Computed values

We ran PW6B95-D3(BJ)//ωB97X-D3(BJ) on the gas-phase ligand-exchange reaction BHBr2 + AlH3 → BH2Br + AlH2Br (remark: not checked against measurements) and found that its ΔH_r(T = 298 K) is -84.2 kJ/mol.
We ran PBE0-D3(BJ)//ωB97X-D3(BJ) on the oxidative addition Co(CO)3(g) + Cl2(g) → CoCl2(CO)3(g) (remark: the same calculation in ωB97M-V missed its lab check on transition metals' reaction enthalpies; the path may end in a higher isomer of the product) and found that its ΔH_r(T = 298 K) is -268.1 kJ/mol.
We ran PBE0-D3(BJ)//ωB97X-D3(BJ) on the oxidative addition RhCl(CO)2(g) + H2S(g) → RhH(SH)Cl(CO)2(g) (remark: the same calculation in ωB97M-V missed its lab check on transition metals' reaction enthalpies) and found that its ΔH_r(T = 298 K) is -41.7 kJ/mol.
We ran CCSD(T)//ωB97X-D3(BJ) on the oxidative addition RhCl(CO)(g) + PH3(g) → RhH(PH2)Cl(CO)(g) (remark: the same calculation in ωB97M-V missed its lab check on transition metals' reaction enthalpies) and found that its ΔH_r(T = 298 K) is -160.8 kJ/mol.
We ran r2SCAN-D4//ωB97X-D3(BJ) on the gas-phase protolysis WOCl4 + CH3CH(CH3)OH → WO(CH3CH(CH3)O)Cl3 + HCl (remark: the same calculation in ωB97M-V missed its lab check on transition metals' reaction enthalpies) and found that its ΔH_r(T = 298 K) is -38.7 kJ/mol.
We ran ωB97M-V//ωB97X-D3(BJ) on the gas-phase protolysis Ti(N(CH3)2)3Cp + N2H4 → Ti(N(CH3)2)3(NH2NH) + CpH (remark: this method missed its lab check on transition metals' reaction enthalpies) and found that its ΔH_r(T = 298 K) is 42.9 kJ/mol, its Gibbs free energy change for the reaction at 100 °C and 1 bar is 31.2 kJ/mol, its Gibbs free energy change for the reaction at 200 °C and 1 bar is 28.4 kJ/mol, its Gibbs free energy change for the reaction at 300 °C and 1 bar is 25.6 kJ/mol and its Gibbs free energy change for the reaction at 400 °C and 1 bar is 22.9 kJ/mol.
We ran CCSD(T)//ωB97X-D3(BJ) on the oxidative addition RhH(CO)3(g) + Si2H6(g) → RhH(SiH3)2(CO)3(g) (remark: the same calculation in ωB97M-V missed its lab check on transition metals' reaction enthalpies) and found that its ΔH_r(T = 298 K) is -105.6 kJ/mol.
When the gas-phase ligand-exchange reaction TaH2F3 + SiH4 → TaH3F2 + SiH3F is calculated with CCSD(T)//ωB97X-D3(BJ) (remark: not checked against measurements), the ΔH_r(T = 298 K) is 38.6 kJ/mol.
We ran PW6B95-D3(BJ)//ωB97X-D3(BJ) on the gas-phase reaction Al(CH3)2(NH2) + NH3 → Al(CH3)(NH2)2 + CH4 and found that its ΔH_r(T = 298 K) is -91.0 kJ/mol.
We ran PW6B95-D3(BJ)//ωB97X-D3(BJ) on the gas-phase ligand-exchange reaction GaH2F + SiH4 → GaH3 + SiH3F (remark: not checked against measurements) and found that its ΔH_r(T = 298 K) is -19.8 kJ/mol.
When the gas-phase ligand exchange MoH2Cp2 + Al(N(CH3)2)3 → MoH(N(CH3)2)Cp2 + AlH(N(CH3)2)2 is calculated with r2SCAN-D4//ωB97X-D3(BJ) (remark: not checked against measurements), the ΔH_r(T = 298 K) is 113.7 kJ/mol.
We ran ωB97M-V//ωB97X-D3(BJ) on the gas-phase ligand exchange MoH2Cl3 + BH3 → MoH3Cl2 + BH2Cl (remark: not checked against measurements) and found that its ΔH_r(T = 298 K) is -1.8 kJ/mol, its Gibbs free energy change for the reaction at 100 °C and 1 bar is -3.1 kJ/mol, its Gibbs free energy change for the reaction at 200 °C and 1 bar is -3.8 kJ/mol, its Gibbs free energy change for the reaction at 300 °C and 1 bar is -4.4 kJ/mol and its Gibbs free energy change for the reaction at 400 °C and 1 bar is -5.1 kJ/mol.
When the oxidative addition Ru(CO)3(g) + PH3(g) → RuH(PH2)(CO)3(g) is calculated with PW6B95-D3(BJ)//ωB97X-D3(BJ) (remark: the same calculation in ωB97M-V missed its lab check on transition metals' reaction enthalpies), the ΔH_r(T = 298 K) is -156.4 kJ/mol.
When the oxidative addition RuCl2(CO)2(g) + SiH2Cl2(g) → RuH(SiHCl2)Cl2(CO)2(g) is calculated with r2SCAN-D4//ωB97X-D3(BJ) (remark: the same calculation in ωB97M-V missed its lab check on transition metals' reaction enthalpies; a species has a lower, rearranged form; a species has a lower isomer), the ΔH_r(T = 298 K) is -49.2 kJ/mol.
We ran ωB97M-V//ωB97X-D3(BJ) on the gas-phase addition of SiH2Cl2 to MoOCl3 to form Mo(SiH2ClO)Cl4 (remark: not checked against measurements) and found that its ΔH_r(T = 298 K) is -15.6 kJ/mol, its Gibbs free energy change for the reaction at 100 °C and 1 bar is 52.6 kJ/mol, its Gibbs free energy change for the reaction at 200 °C and 1 bar is 71.6 kJ/mol, its Gibbs free energy change for the reaction at 300 °C and 1 bar is 90.5 kJ/mol and its Gibbs free energy change for the reaction at 400 °C and 1 bar is 109.3 kJ/mol.
When the gas-phase ligand exchange Mo((CH3)3CN)2(N(CH3)2)2 + AlH(CH3)2 → MoH((CH3)3CN)2(N(CH3)2) + Al(N(CH3)2)(CH3)2 is calculated with PW6B95-D3(BJ)//ωB97X-D3(BJ) (remark: not checked against measurements), the ΔH_r(T = 298 K) is -39.9 kJ/mol.
When the gas-phase reaction Si(CH3)2(OCH3)2 + CH3OH → Si(CH3)(OCH3)3 + CH4 is calculated with PW6B95-D3(BJ)//ωB97X-D3(BJ), the ΔH_r(T = 298 K) is -117.7 kJ/mol.
When the abstraction reaction VCl4 + CH3 → VCl3 + CH3Cl in the gas phase is calculated with r2SCAN-D4//ωB97X-D3(BJ) (remark: the same calculation in ωB97M-V missed its lab check on transition metals' reaction enthalpies), the ΔH_r(T = 298 K) is -4.1 kJ/mol.
We ran ωB97M-V//ωB97X-D3(BJ) on the gas-phase reaction Nb(CH3O)5 + HCl → Nb(CH3O)4Cl + CH3OH (remark: this method missed its lab check on transition metals' reaction enthalpies) and found that its ΔH_r(T = 298 K) is -33.2 kJ/mol, its Gibbs free energy change for the reaction at 100 °C and 1 bar is -37.7 kJ/mol, its Gibbs free energy change for the reaction at 200 °C and 1 bar is -39.1 kJ/mol, its Gibbs free energy change for the reaction at 300 °C and 1 bar is -40.4 kJ/mol and its Gibbs free energy change for the reaction at 400 °C and 1 bar is -41.7 kJ/mol.
We ran PBE0-D3(BJ)//ωB97X-D3(BJ) on the gas-phase abstraction by H from Al(CH3CH(CH3)O)(CH3)2, giving Al(CH3C(CH3)O)(CH3)2 + H2 and found that its ΔH_r(T = 298 K) is -48.3 kJ/mol.
We ran r2SCAN-D4//ωB97X-D3(BJ) on the gas-phase ligand exchange TaHCl4 + SiH4 → TaH2Cl3 + SiH3Cl (remark: not checked against measurements) and found that its ΔH_r(T = 298 K) is 64.3 kJ/mol.
When the gas-phase ligand-exchange reaction RuOF4 + Zn(C2H5)2 → RuO(C2H5)F3 + Zn(C2H5)F is calculated with r2SCAN-D4//ωB97X-D3(BJ) (remark: not checked against measurements), the ΔH_r(T = 298 K) is -163.4 kJ/mol.
We ran CCSD(T)//ωB97X-D3(BJ) on the gas-phase reaction SiCl(CH3)3 + HBr → SiBr(CH3)3 + HCl and found that its ΔH_r(T = 298 K) is 1.9 kJ/mol.
We ran PBE0-D3(BJ)//ωB97X-D3(BJ) on the gas-phase ligand exchange W(CH3)6 + AlH3 → WH(CH3)5 + AlH2(CH3) (remark: not checked against measurements) and found that its ΔH_r(T = 298 K) is -53.0 kJ/mol.